## aminated monoclinic HfO2(001), with 3.8 bridging NH2 and 3.8 bridging OH per nm², etch step *Hf + *NH2 + HBr(g) → *Hf-Br + NH3(g) (HBr turning NH2 into NH3), 1.06 nm² cell
rev-vdW-DF2//r²SCAN+rVV10 results
remark: not checked against measurements; the surface is metastable, as it has a lower form
ΔE_rxn (separated reactants → separated products): -0.26 eV
reaction energy from the separated reactants to the separated products, at the best site found: -0.47 eV
final-state energy before desorption, relative to the separated reactants: -1.31 eV

## α-AlF3(01-12) decorated with a single added AlF3 unit, reaction Al(hfac)2* + F* → AlF(hfac)2(g) at the added Al atom (originally bonded to 5 F), 1.92 nm² surface cell
ωB97M-V//r²SCAN+rVV10 results
remark: not checked against measurements; crowded by its periodic images
energy required for desorption of the etch product: 3.78 eV

## zinc-blende aluminum phosphide, W_Al defect
r²SCAN with HSE06 band edges results
zero-phonon transition energy for hole capture by the q = 0 defect: 1.78 eV
relaxation energy for hole capture in charge state 0: 0.21 eV
average vibrational quantum for hole capture by a center of charge 0: 43 meV
lower bound on the HR factor for hole capture at charge 0: 4.9
classical activation energy for non-radiative capture of a hole by the defect with charge 0: 2.94 eV
spectral width of the emission at T = 300 K (h⁺ capture, initial q = 0): 0.27 eV

## non-crystalline SiO2 carrying 4.1 OH per nm² of surface, C atom (in C2H4; bonded to 2 H and C, and to O of the surface) of reacted C2H4 (inserted into a surface Si-O bond), adsorption density 0.69 nm⁻²
PBEsol ΔSCF on r²SCAN+rVV10 geometries results
remark: not checked against measurements; one small patch, and a learned potential made the glass; the surface is metastable, as it has a lower form; other products may be lower
C 1s CLS vs. the C site with 2 H and one C as bonded neighbors in gas-phase C2H4: 1.47 eV

## reaction HF + SiH(GeH3)2(SiH3) → SiHF(GeH3)(SiH3) + GeH4 in aqueous solution, 1 molar in pure water, molecules treated as undissociated, explicit solvent omitted
DLPNO-CCSD(T)/CBS//B3LYP-D4 plus ωB97M-V/SMD solvation results
remark: checked against only a few measurements; the continuum hydrates HF too weakly
change in Gibbs energy on reaction at 25 °C: -73.3 kJ/mol

## B6C in Cmcm, #63
rev-vdW-DF2 results
nearest-neighbor B-B distance: 1.693 angstrom
shortest boron-carbon distance: 1.541 angstrom
nearest-neighbor C-C distance: 3.175 angstrom

## GaN(0001), with NH2 on three in four of the top Ga atoms and NH3 on the rest, after replacing 8.6 NH2 per nm² by F, removal of one surface atom as GaF3(g), 1.05 nm² cell
r²SCAN+rVV10 results
remark: not checked against measurements; an upper bound; the polar slab has an unscreened field
energy required for removal at the least strongly held site found, any ligands being taken from the surface: 7.28 eV

## structurally distorted (100)-oriented cubic TaN with a bare surface, surface Ta atom (bonded to 5 N, and to Si of the adsorbate; 0.6 Å below the adsorbate-free surface's top heavy atom) beside reacted SiH2Cl2 (split into ClH2Si (on Ta) and Cl (on Ta)), adsorption density 0.65 nm⁻²
RPBE ΔSCF on r²SCAN+rVV10 geometries results
remark: its lab check passed, but had no case like this; the thin slab distorts; the surface is metastable, as it has a lower form; the slab is probably too thin, so it may be 0.4 eV off; its calibration, in a metal, may not carry over; other products may be lower
Ta 4f7/2 BE (vs. E_F, one-point calibration to experiment): 23.46 eV

## clean Rh(111), O atom (in CO; bonded to C) of reacted Co(CO)3(NO) (split into C2CoNO3 (on Rh) and CO (on Rh)), adsorption density 1.01 nm⁻²
PBEsol ΔSCF on r²SCAN+rVV10 geometries results
remark: not checked against measurements; other products may be lower
O 1s binding energy shift relative to O bonded to C in gas-phase Co(CO)3(NO) (work function of the adsorbate-free surface added): -4.37 eV

## aqueous oxidation of the Si-B bond of SiH2(OH)-BH3⁻ (a cluster model of boron-doped silicon) by H2O2, extra explicit H2O: 3, etchant: 1 mol/L, mechanism: one-step oxidation
ωB97M-V/SMD//B3LYP-D4 results
remark: this method missed its lab check; probably too high, as this functional overestimates saddles with a long O-O bond
Gibbs energy of the transition state relative to the separated reactants (Si-O forms, B-O forms, Si-B breaks, O-O breaks and H transfer, 25 °C): 143.8 kJ/mol

## RuSi(110) surface process RuF5* + SiH3* → RuF4* + SiH3F* (CsCl-type crystal, terminated by Ru and Si atoms)
r²SCAN+rVV10//rev-vdW-DF2 results
remark: this method puts whole depositions too far uphill
reaction energy at infinite separation of the adsorbed species: -1.03 eV

## clean C54-TiSi2(001), reaction Ru(cymene)(chd) → Ru(chd)* + cymene* (Ru(cymene)(chd) = (1,3-cyclohexadiene)(p-cymene)ruthenium), 1.57 nm² slab cell, gas phase at 10 Pa
transition-state theory on r²SCAN+rVV10 results
remark: this method missed its lab check on sticking probabilities; a by-product's leaving isn't counted; a higher saddle may lie on the way; a lower path may exist; other bonds change too; the adsorbed molecule has a nearly broken bond; the product can fall back, so it assumes a further step that takes 1 s; the saddle covers only part of the step; the saddle may be that of another motion; the slab has a lower form; with estimated vibrations
log10 of the net rate per site in s⁻¹ at 150 °C, ignoring competing reactions: 2.7
log10 of the net rate per site in s⁻¹ at 250 °C, ignoring competing reactions: 3.9
log10 of the net rate per site in s⁻¹ at 350 °C, ignoring competing reactions: 3.7
log10 of the net rate per site in s⁻¹ at 450 °C, ignoring competing reactions: 3.3

## gas-phase conversion of MoO2Br2 to MoO2BrCl via protonolysis by HCl with release of HBr
r²SCAN-D4//ωB97X-D3(BJ) results
remark: the same calculation in ωB97M-V missed its lab check on activation energies
activation enthalpy at 298 K relative to the separated reactants on the singlet surface: 41.5 kJ/mol

## gaseous TaCl⁺, quartet, cation of: tantalum monochloride
PBE0-D3(BJ)//ωB97X-D3(BJ) results
remark: the doublet is spin-contaminated, so the true gap may differ much
E_el(doublet) − E_el(quartet): 0.42 eV

## gas-phase electron-impact dissociative ionization C2H5 + e⁻ → H⁺ + C2H4 + 2e⁻, parent molecule: ethyl radical
ωB97M-V//ωB97X-D3(BJ) results
remark: not checked against measurements
thermochemical threshold at 0 K: 14.99 eV

## beta-silicon nitride in P63/m, #176, Si_i defect, spin magnetic moments of 1 and 0 μB in charge states +3 and +2, respectively, metastable in charge state +2
DD-r²SCAN results
remark: such values missed their lab check
0 K emission peak width (FWHM) for capture of a CBM electron by the +3 charge state: 0.69 eV

## CH3Br adsorbed on Al/Sc-terminated Al3Sc(111)
optB88-vdW//rev-vdW-DF2 results
remark: the same calculation in rev-vdW-DF2 missed its lab check
energy of adsorption (negative = exothermic): -0.70 eV
E_f [CH4(g)/HBr(g)/H2(g) reference]: 0.03 eV

## beta-gallium(III) oxide, Zn_Ga defect, charge +1, spin 1, on the Ga site with 4 O at a mean 1.84 Å, about Cs symmetry, nucleus: O with 3 Ga at 1.87 to 2.03 Å, 2.37 Å from the atom with the most spin, mean of 2 alike
PBEsol on HSE06 geometries results
isotropic hyperfine interaction with the oxygen-17 nucleus: -18.7 MHz
A_dip(¹⁷O) (A∥ = A_iso + 2A_dip): -20.8 MHz
¹⁷O quadrupole coupling constant: 1.03 MHz
Voronoi atomic spin population ρ: 0.262 electrons

## Pt(111) with 0.9 F per nm² on its terrace, etch step *PtF + *F → PtF2(g) (the Pt is an adatom, and takes F from the terrace), 1.07 nm² cell
RPBE//r²SCAN+rVV10 results
remark: not checked against measurements; its electronic state is in doubt; the open-shell product is less sure
max_(i<j) (E_j − E_i) along the reaction path, including desorption: 1.71 eV

## an O vacancy in amorphous In-Ga-Zn oxide (In:Ga:Zn = 1:2:1), 171-atom sample no. 5
HISS results
remark: a learned potential made the glass; not checked against measurements; corrected for the glass's own relaxation
long-range migration enthalpy E_m from the ground-state site, q = +2: 1.81 eV

## Ru(EtCp)(dmpd) adsorbed on Ru(10-15), dmpd: 2,4-dimethylpentadienyl
rev-vdW-DF2 results
nearest-neighbour distance from adsorbate Ru to surface Ru: 2.48 angstrom
d(C_ads–Ru_surf), shortest: 2.13 angstrom
maximum C-C bond length within the adsorbate: 1.53 angstrom
d_max(Ru-C) within the adsorbate: 2.43 angstrom
Ru–H bond length in the adsorbate: 1.96 angstrom
C–H bond length in the adsorbate: 1.14 angstrom

## amorphous InGaZnO4, Ga atom (bonded to 4 O; 3.56 Å from the defect) at an O vacancy holding one H (charge -1; as H on metal; the missing O was bonded to 3 In and 1 Ga; nearest metals In at 2.1 Å, In at 2.3 Å, Ga at 2.4 Å, In at 2.6 Å and Ga at 3.7 Å)
LAK on r²SCAN geometries results
remark: such values missed their lab check; a learned potential made the glass; metals trap two of the electrons, and in HSE06 such forms are almost never as stable as charge +1
gallium-71 quadrupolar coupling C_Q: 11.7 MHz

## gas-phase dissociative electron attachment e⁻ + SnHMe3 → SnMe3 + H⁻
CCSD(T)//ωB97X-D3(BJ) results
remark: not checked against measurements
thermochemical threshold at 0 K: 2.55 eV

## gaseous SnH3(OiPr), name: trihydrido(isopropoxo)tin
binary-encounter-Bethe (BEB) theory on Hartree-Fock orbitals with an ωB97M-V threshold results
remark: not checked against measurements
electron-impact total ionization cross section (TICS) at 10 eV: 0.0559 Å²
electron-impact total ionization cross section (TICS) at 12 eV: 0.327 Å²
electron-impact total ionization cross section (TICS) at 15 eV: 1.62 Å²
electron-impact total ionization cross section (TICS) at 20 eV: 4.83 Å²
electron-impact total ionization cross section (TICS) at 30 eV: 9.62 Å²
electron-impact total ionization cross section (TICS) at 50 eV: 13.5 Å²